Calculated properties

GeSi4O10 (No. 8), substitutional S on the O site (SO) (site 3 of 7), on 1 of 20 sublattice sites by r2SCAN meta-GGA => ΔE_sub 3.48 eV